Computed values

Crystal, Symmetry, Theory, Remark, Result
Y₂Ir₂Ga, No. 15, r2SCAN, -, C46 0.1 GPa
Co(H₃PO₄)₂(H₂PO₄)₂, No. 2, r2SCAN+U+rVV10, -, C24 5.3 GPa; C25 1.5 GPa; C26 5.5 GPa; C34 2.8 GPa; C35 -0.1 GPa; C36 0.2 GPa
Ba₂BiFeS₅, No. 62, r2SCAN+rVV10, -, C44 34.5 GPa; C55 18.5 GPa; C66 20.0 GPa
V2Se3, P-1, r2SCAN, -, C24 2.8 GPa; C25 2.4 GPa; C26 0.4 GPa; C34 2.6 GPa; C35 0.2 GPa; C36 -3.1 GPa
calcium pyrovanadate, No. 12, r2SCAN, -, C46 16.1 GPa
Ba₂YAg₅Se₆, No. 12, r2SCAN+rVV10, -, C11 72.1 GPa; C12 39.9 GPa; C13 38.7 GPa; C22 91.2 GPa; C23 39.5 GPa; C33 95.8 GPa
YZn3, Pnma, r2SCAN, -, C11 109 GPa; C12 60.0 GPa; C13 62.9 GPa; C22 150 GPa; C23 43.3 GPa; C33 137 GPa
La₅Si₂As, No. 140, r2SCAN, -, C11 116 GPa; C12 34.2 GPa; C13 35.3 GPa; C33 66.9 GPa; C44 23.2 GPa; C66 28.8 GPa
BaMg₁₁Al, No. 12, r2SCAN, -, C44 38.2 GPa; C55 25.7 GPa; C66 22.7 GPa; C15 -0.1 GPa; C25 -2.9 GPa; C35 1.3 GPa
CoSn₄, No. 123, r2SCAN, -, C11 123 GPa; C12 56.0 GPa; C13 20.7 GPa; C33 180 GPa; C44 32.5 GPa; C66 42.3 GPa
MnCoNiIn, F-43m, r2SCAN, -, C11 202 GPa; C12 116 GPa; C44 108 GPa
MgMnO3, R-3, r2SCAN+U, -, C11 347 GPa; C12 128 GPa; C13 101 GPa; C33 292 GPa; C44 95.3 GPa; C14 8.8 GPa
NaFe2Mo3O12, P-1, r2SCAN+U, -, C44 20.9 GPa; C55 14.5 GPa; C66 17.1 GPa; C14 5.4 GPa; C15 12.2 GPa; C16 -11.6 GPa
CaCu₂O₄, No. 141, r2SCAN, elastically unstable, C11 159 GPa; C12 8.5 GPa; C13 15.0 GPa; C33 46.1 GPa; C44 -0.1 GPa; C66 -26.6 GPa
CaLaPd2, Pmc21, r2SCAN, -, C11 88.8 GPa; C12 57.1 GPa; C13 56.1 GPa; C22 93.1 GPa; C23 41.7 GPa; C33 83.6 GPa
TaTeCl9, P-1, r2SCAN+rVV10, -, C44 10.6 GPa; C55 5.7 GPa; C66 7.0 GPa; C14 0.5 GPa; C15 1.0 GPa; C16 1.6 GPa